DFT results

Formula; Symmetry; System; Method; Remark; Result; measured
thiogallate-type CdAl₂Se₄; -; neutral cadmium vacancy, Cd-rich conditions; r2SCAN+rVV10; -; formation energy 3.74 eV; -
Hf2ZrIrN; Cmcm; -; r2SCAN+rVV10; -; "elongation of the equilibrium shape 1.05; flatness of the equilibrium shape 1.04; share of the equilibrium shape on its main form of face 27 %; mean surface energy of the equilibrium shape 2.43 J/m²; formation energy of a 5 nm particle -1.011 eV per atom; sphericity of the equilibrium shape 0.96"; -
CdHfO₃; R-3, #148; -; r2SCAN meta-GGA; -; calculated band gap 3.58 eV; -
Hf(CN₂)₂; Pbcn, #60; -; r2SCAN+rVV10; -; formation energy -0.65 eV per atom; -
AgCd₂AlTe₄; I-42m, #121; -; r2SCAN+rVV10; -; "density 5.58 g/cm³; energy above competing phases 1 meV/atom; cohesive energy 2.91 eV/atom"; -
Ta₂Nb₃C₄; C2/m, #12; single nickel impurity atom; DFT (PBEsol); -; "heat of solution of Ni 1.69 eV; heat of solution of Ni at saturation 2.04 eV; change of volume by one atom of Ni 7.3 Å³"; -
hexagonal CoO; -; -; r2SCAN+U; -; formation energy -1.23 eV per atom; CoO (Fm-3m): formation enthalpy -237.9 kJ/mol
Na(O2)2; P2/m; (210) surface; r2SCAN meta-GGA; perhaps lowered by a distortion; surface energy 0.29 J/m²; -
CoTe; P6₃/mmc, #194; (10-11) surface plane; r2SCAN+rVV10; -; work function 4.91 eV; -
Mn₃Co₄Ge; P4/mmm, #123; -; r2SCAN meta-GGA; -; "density 8.56 g/cm³; energy above competing phases 35 meV/atom; cohesive energy 4.24 eV/atom; states at Fermi level 0.50 per eV per atom"; -
Mg₁₅PdS₁₆; I4/mmm, #139; non-spin-polarized; r2SCANh; -; volume 17.6 Å³ per atom; -
TlTaS3; Pnma; -; HSE06 with spin-orbit coupling where it matters, at 300 K; -; density-of-states mass of the holes in HSE06 1.37 mₑ; -
Bi₂TeO₆; Cmce, #64; (101) surface plane; r2SCAN meta-GGA; -; surface energy 0.95 J/m²; -
Gd₆Zn₂₃; Fm-3m, #225; -; r2SCAN meta-GGA; -; formation energy -0.33 eV per atom; -
La₂ZnO₄; Pnma, #62; -; r2SCANh; -; volume 17.2 Å³ per atom; -
CuPtAsS₂; Cmc2₁, #36; -; r2SCANh; -; "calculated least direct gap 1.03 eV; density 7.60 g/cm³; energy above competing phases -47 meV/atom"; CuPtAsS2 (daomanite, Ama2): density 7.57 g/cm³